{"compound": "NbMnH7", "space_group": "No. 15", "method": "r2SCAN meta-GGA", "transport spin polarization for the optimal current direction [%]": 0.0, "maximum altermagnetic spin splitting [eV]": 0.00, "mean altermagnetic spin-splitting energy ⟨ΔE⟩ [eV]": 0.000, "altermagnetic (AM) stabilisation energy ΔE = min(E_non-AM) − min(EAM) [meV per magnetic atom]": -7.5}
{"compound": "CoC2N2H8(C2O4)", "space_group": "C2/m", "method": "r2SCAN+rVV10", "transport spin polarization for the optimal current direction [%]": 0.0, "maximum altermagnetic spin splitting [eV]": 0.00, "mean altermagnetic spin-splitting energy ⟨ΔE⟩ [eV]": 0.000}